Simulation summary

revTPSS run on OSn [Cmce] finished: m_h* (harmonic average over directions) = 0.722 m₀
DFT-r2SCAN run on HgMg₄S₅ [R3̄m] finished: lowest photon energy hν with α ≥ 10 μm⁻¹ = 3.068 eV, R at 589 nm = 21.89 %, n at 589 nm = 2.758, extinction coefficient κ (λ = 589 nm) = 0.024, n at 193 nm = 2.806, extinction coefficient κ (λ = 193 nm) = 1.879
OFR2 run on TiPt8 [I4/mmm] finished: theoretical E_gap = 0.0 eV
AM05 run on NaO₄Ti₂ [Imm2] (remark: doubtful: it includes the strain energy of another functional's geometry) finished: relative energy vs. the Pnma polymorph = 69.02 meV/atom
DFT-r2SCAN run on NiPt₃Zn [Cmcm], spins alternating (001) planes finished: mass per unit volume = 16.82 g cm⁻³, mean distance to the closest neighbouring atom = 2.624 Å
DFT-PBEsol run on CSi₆Sn₃ [Imm2], +1% biaxial strain in the (001) plane, other dimensions held finished: E(ε) − E(0) = 2.318 meV/atom, average in-plane stress (tensile positive) = 1.752 GPa
SevenNet-l3i5 (machine-learned potential) run on Ba₂CsKSb₂ [P6̄m2] finished: volume = 41 Å³/atom
r2SCAN+rVV10 run on SnGe3O6 [R3] finished: volume = 14 Å³/atom
DFT-HSE06 run on MgMoO₆Pb₂ [C2/m] finished: theoretical E_gap = 2.1 eV
DFT-r2SCAN run on Ag₂GeHgSe₂Te₂ [P1] finished: mass per unit volume = 6.362 g cm⁻³, mean distance to the closest neighbouring atom = 2.534 Å, a = 7.219 Å, b = 7.275 Å, c-axis length = 9.157 Å
PET-OMat-S (machine-learned potential) run on Hg₂PdTi [P4/mmm] (remark: not the ground state; without LO-TO splitting) finished: highest Γ-point phonon frequency = 185 cm-1
DFT (LDA) run on B2SbAs [P-4m2] finished: m_h* (harmonic average over directions) = 0.237 m₀
DFT (LDA) run on CoHgTi₄ [P4/mmm] finished: total magnetic moment per atom = 0.0 μ_B/atom
HSE12 run on At₂Cl₂Cs₂Sn [I4/mmm] finished: theoretical E_gap = 2.3 eV
DFT-HSE06 run on NiPt₆Ru [P4/mmm], on the lattice of RuIr6Ni (remark: doubtful) finished: total magnetic moment per atom = 0.7 μ_B/atom
DFT-HSE06 run on FeLa₂MgO₆ [R3̄] finished: total magnetic moment per atom = 0.2 μ_B/atom